DFT results

formula, space group, system, theory, heat of formation [eV/atom]
CuAlSn2, P21, -, r2SCAN, -0.04
MnAl2B6, R-3m, -, r2SCAN, -0.12
CuSc3O6, Imma, -, r2SCAN, -3.02
Fe2Ga2Ge3, P4/nmm, -, r2SCAN, 0.08
ScGa4N5, R3m, -, r2SCAN, -0.87
Al2HfS5, I-4m2, -, r2SCAN+rVV10, -1.45
H2Si3CO5, Cm, -, r2SCAN+rVV10, -2.13
AuSn5Ge, R3m, -, r2SCAN, 0.05
TiTcO4, Pnc2, -, r2SCAN, -2.48
Ag2ZnSb, P-3m1, -, r2SCAN+rVV10, 0.07
LaHf4Mo2, Pm, -, r2SCAN, 0.00
Zn2In2Se5, P63/mmc, -, r2SCAN+rVV10, -0.65
Au4MoTe4, P1, -, r2SCAN+rVV10, -0.07
Li3ScNi2, P6/mmm, -, r2SCAN, 0.03
Nb4Si, P4/nbm, -, r2SCAN, -0.31
HgCd2BeTe4, Pmc21, -, r2SCAN+rVV10, -0.40
NiAlGe, P4/nmm, no spin, r2SCAN, -0.34
SrTiO2(TeO3), P21, -, r2SCAN, -2.53
RuIrTeO6, P21, -, r2SCAN+rVV10, -1.08
LaYGa2O6, C2/c, -, r2SCAN, -2.98
CeVSe3, Cmcm, -, r2SCAN, -1.59
Fe4Al9, P4/mmm, -, r2SCAN, -0.12
CaHfO, P3m1, -, r2SCAN, -2.11
SmScS3, Cmcm, -, r2SCAN+rVV10, -2.35
Ge2TaO6, C2/c, -, r2SCAN, -2.21
ScNi5, P63mc, -, r2SCAN, -0.24
Ag2TaNbTe5, P-1, -, r2SCAN+rVV10, -0.31
BaZn4O5, Pmn21, -, r2SCAN, -1.86
K2BaSrO3, P21/m, without spin polarization, r2SCAN, -1.98
AuF, C2/m, -, r2SCAN, -0.67
Ag3NiNbO5, P-1, -, r2SCAN+U, -1.36
IrO(NO3)2, P41, -, r2SCAN+rVV10, -0.37